amorphous indium gallium zinc oxide with an atomic ratio of In:Ga:Zn = 3:1:1, O atom (bonded to 4 In; 3.05 Å from the defect) at an O vacancy holding one H (charge +1; as H on metal; the missing O was bonded to 2 In and 1 Ga; nearest metals Ga at 1.6 Å, In at 2.2 Å, In at 2.6 Å, In at 3.2 Å and In at 3.6 Å) by LAK on r²SCAN geometries (remark: such values missed their lab check; a learned potential made the glass) => ¹⁷O NMR quadrupolar coupling parameter C_Q 2.08 MHz
amorphous InGaZnO4 of low density (5.53 g/cm³), O atom (bonded to 1 Ga and 2 Zn at 1.84 to 1.97 Å), defect-free, quenched sample 5 by HSE06 on r²SCAN geometries (remark: such values missed their lab check; a learned potential made the glass) => ¹⁷O NMR quadrupolar coupling parameter C_Q 4.59 MHz
amorphous In-Zn oxide (In:Zn = 1:5), O atom (bonded to 1 In and 3 Zn; 2.81 Å from the defect) (the higher in coupling of 2 such) at an O vacancy holding one H (charge -1; as H on metal; the missing O was bonded to 1 In and 3 Zn; nearest metals Zn at 1.8 Å, Zn at 2.2 Å, In at 2.3 Å, Zn at 2.5 Å and Zn at 3.1 Å) by LAK on r²SCAN geometries (remark: such values missed their lab check; a learned potential made the glass; it may ionize in a larger cell; metals trap two of the electrons, and in HSE06 such forms are almost never as stable as charge +1) => ¹⁷O NMR quadrupolar coupling parameter C_Q -1.41 MHz
amorphous indium gallium zinc oxide with an atomic ratio of In:Ga:Zn = 2:3:1, O atom (bonded to 1 In, 2 Ga and 1 Zn at 1.86 to 2.49 Å), defect-free, quenched sample 1 by LAK on r²SCAN geometries (remark: such values missed their lab check; a learned potential made the glass) => ¹⁷O NMR quadrupolar coupling parameter C_Q 2.92 MHz